Simulation summary

We ran DFT (r2SCAN) on Cr2B3 [Cmcm] (+3.6% shear strain between [100] and [001]) and found that its near-Fermi-level density of states (DOS, window half-width ≈ 0.2 eV) is 0.582 states/eV per atom, its strain energy per atom is 7.403 meV atom⁻¹ and its stress in shear is 8.533 GPa.

When the Ta-Co-Cu-Al compound TaCoCu2Al4 [P4/mmm] is calculated with MS-PBEl, the near-Fermi-level density of states (DOS, window half-width ≈ 0.2 eV) is 0.398 states/eV per atom and the spin polarization around the Fermi energy is -8.00 %.

When Zr5Ta [P-62m] (on the lattice of Ti5Ta) is calculated with r2SCAN+rVV10, the near-Fermi-level density of states (DOS, window half-width ≈ 0.2 eV) is 1.044 states/eV per atom.

When TaZnIn2 [P4/mmm] is calculated with DFT (r2SCAN), the near-Fermi-level density of states (DOS, window half-width ≈ 0.2 eV) is 0.603 states/eV per atom and the mean Fermi speed is 5.292 10⁵ m/s.

We ran optB86b-vdW on chromium molybdenum vanadium nitride (Cr2MoVN4) [P-6m2] and found that its near-Fermi-level density of states (DOS, window half-width ≈ 0.2 eV) is 0.514 states/eV per atom.

We ran TPSS on Bi3Se4 [R-3m] and found that its near-Fermi-level density of states (DOS, window half-width ≈ 0.2 eV) is 0.369 states/eV per atom.

When hafnium vanadium sulfide (Hf2VS6) [R-3] (+3% biaxial strain in the (0001) plane) is calculated with DFT (LDA), the near-Fermi-level density of states (DOS, window half-width ≈ 0.2 eV) is 0.560 states/eV per atom, the spin polarization around the Fermi energy is 93.78 % and the maximum local spin moment is 1.044 μ_B.

We ran DFT (r2SCAN) on palladium nickel boride (PdNi3B2) [Fmm2] (+1% uniaxial strain along [100]) and found that its near-Fermi-level density of states (DOS, window half-width ≈ 0.2 eV) is 0.540 states/eV per atom, its strain energy per atom is 0.657 meV atom⁻¹ and its σ (uniaxial, tension positive) is 2.462 GPa.

When W2MoSi2 [P4/mbm] is calculated with r2SCAN+SOC (remark: doubtful), the near-Fermi-level density of states (DOS, window half-width ≈ 0.2 eV) is 0.467 states/eV per atom.

We ran DFT (r2SCAN) on the Zr-Au compound ZrAu3 [Pmmn] (-1.5% biaxial strain in the (010) plane) and found that its near-Fermi-level density of states (DOS, window half-width ≈ 0.2 eV) is 0.470 states/eV per atom, its strain energy per atom is 4.849 meV atom⁻¹ and its average in-plane stress (tensile positive) is -2.749 GPa.

When the Y-Ru-Zn compound Y3Ru2Zn4 [C2/m] (+3% biaxial strain in the (001) plane) is calculated with r2SCAN+D3(BJ)+SOC, the near-Fermi-level density of states (DOS, window half-width ≈ 0.2 eV) is 0.624 states/eV per atom.

We ran DFT (r2SCAN) on the Ni-Ru compound Ni2Ru [P2/m] and found that its near-Fermi-level density of states (DOS, window half-width ≈ 0.2 eV) is 1.294 states/eV per atom, its spin polarization around the Fermi energy is -31.51 % and its maximum local spin moment is 0.727 μ_B.